TaNbO5 in Pm, V_{O}⁰ defect (site 5 of 5), 28 atoms per supercell | PBEsol (remark: doubtful: the moment doesn't fit the electron count, so bands are partly filled on this k-mesh) | net spin moment of the cell 0.997 μB | largest spin moment on one atom 0.375 μB
beta-Si3N4 in P6_3/m, V_{N}⁰ defect (site 1 of 2), 28 atoms per supercell | LDA (remark: doubtful) | net spin moment of the cell 0.167 μB | largest spin moment on one atom 0.011 μB
anatase (TiO2), vanadium incorporated on the titanium sublattice, 25% V doping, +0.75% biaxial strain in the (001) plane | AM05 | net spin moment of the cell 0.955 μB | largest spin moment on one atom 0.637 μB
SiO2 in I4_1/amd, N_{O} defect, 5% N-doped | PBE+D4 | net spin moment of the cell 1 μB | largest spin moment on one atom 0.886 μB
NiGa2S4, V_{Ni}⁰ defect in a sheet, 28 atoms per supercell | PBE | net spin moment of the cell 4 μB | largest spin moment on one atom 0.902 μB
Ga8Se7S in P3m1, H_{i}⁰ defect, 48 atoms per supercell | PBE+D3(BJ) (remark: doubtful) | net spin moment of the cell 0.250 μB | largest spin moment on one atom 0.036 μB
SbSBr in Pnma, Pb_{Sb} defect, 12.5% Pb-doped | PBE+D3(BJ) (remark: doubtful: the moment doesn't fit the electron count, so bands are partly filled on this k-mesh) | net spin moment of the cell 0.703 μB | largest spin moment on one atom 0.093 μB
Sr3SeTe2 in P-6m2, neutral Se vacancy, 24-atom cell | r2SCAN | net spin moment of the cell 0.000 μB | largest spin moment on one atom 0.000 μB
NaH3SO5 in Cc, N substituting for O (site 5 of 5), 10% N | r2SCAN | net spin moment of the cell 1 μB | largest spin moment on one atom 0.343 μB
NaAgCl2 in P3m1, Cd substituting for Na (site 2 of 3), 11.1% Cd | HSE06 (remark: doubtful) | net spin moment of the cell 0.999 μB
CdB2HfO6 in R-3, Ag_{Cd} defect, 1 out of 4 | PBEsol | net spin moment of the cell 1 μB | largest spin moment on one atom 0.436 μB
ZrO2 in P42/nmc, neutral Zr vacancy, 48-atom cell | PBEsol | net spin moment of the cell 4 μB | largest spin moment on one atom 0.571 μB
Th2CeO6 in Immm, V_{Ce}⁰ defect, 36 atoms per supercell | r2SCAN+D3(BJ)-ATM | net spin moment of the cell 4 μB | largest spin moment on one atom 0.401 μB
GaBP2 in P3m1, P_{i}⁰ defect, 36 atoms per supercell | RPBE (remark: doubtful) | net spin moment of the cell 0.362 μB | largest spin moment on one atom 0.051 μB
NaBeSb in P6_3/mmc, V_{Sb}⁰ defect, (0001)-oriented, in-plane biaxial strain of -1.6%, supercell size 24 atoms | PBE0 (remark: doubtful) | net spin moment of the cell 1 μB
YSc3O6 in R3, Ti_{Sc} defect (site 1 of 3), 1 out of 12 | PBEsol | net spin moment of the cell 0.999 μB | largest spin moment on one atom 0.705 μB